Simulation summary

Calculations on SrGa$_{2}$ (#191) (+4.5% uniaxial strain along [1-100], other dimensions held) with DFT (PBEsol) yield a lowest q = 0 optical phonon frequency ν$_{opt}$ (minus sign if imaginary) of 72.63 cm-1.
With TPSS, we obtain for MoIr2 (P6/mmm) a DOS within ~0.2 eV of E$_{F}$ of 0.960 states/eV per atom and an average Fermi velocity of 5.176 10⁵ m/s.
With r2SCAN meta-GGA, we obtain for Sc$_{2}$Rh$_{4}$TlAl (#123) a length of lattice vector a of 4.438 Å, a c-axis lattice parameter of 6.413 Å, a density ρ of 9.637 g/cm3 and an average nearest-neighbor distance ⟨d$_{NN}$⟩ of 2.708 Å.
Calculations on Mg$_{2}$Pt$_{10}$As$_{3}$P (#5) (on the lattice of Mg2Ni10As3P) with DFT (PBEsol) yield a calculated band gap E$_{g}$ of 0.00 eV.
With WC, we obtain for TiFe$_{4}$In (#216) (remark: doubtful) a net magnetic moment μ of 0.98 Bohr magnetons per atom.
Calculations on HfNbSe$_{2}$Te$_{2}$ (#12) (+0.5% biaxial strain in the (100) plane) with r2SCAN+rVV10 yield a longest Nb bond length in the first coordination shell of 2.812 Å and a (100) out-of-plane strain of -0.327 %.
Calculations on CdMg$_{7}$S$_{6}$Se$_{2}$ (#156) with HSE06 hybrid DFT yield a calculated lowest direct band-gap energy E$_{dir}$ of 3.440 eV.
Calculations on Os$_{2}$PO$_{5}$ (#141) with r2SCAN meta-GGA (remark: doubtful) yield a power reflection coefficient at 589 nm of 20.46 % and a RI at 589 nm of 2.507.
Calculations on HfTi$_{2}$Fe$_{3}$Rh$_{3}$Ga$_{3}$ (#44) with HSE06 hybrid DFT (remark: doubtful) yield a calculated lowest direct band-gap energy E$_{dir}$ of 0.865 eV.
With HSE06 hybrid DFT, we obtain for BaSr2S3 (C2/c) (remark: doubtful) an electron effective mass of 0.42 m_e.
Calculations on Co$_{2}$IrNi$_{3}$Ga$_{2}$ (#115) with r2SCAN+rVV10 yield a DOS within ~0.2 eV of E$_{F}$ of 0.565 states/eV per atom, a degree of spin polarisation around E$_{F}$ of -46.25 % and a largest atomic spin magnetic moment of 1.773 Bohr magnetons.
Calculations on C$_{6}$H$_{8}$I$_{2}$N$_{2}$Ni (#13) with rVV10 yield a lowest q = 0 optical phonon frequency ν$_{opt}$ (minus sign if imaginary) of 17.96 cm-1.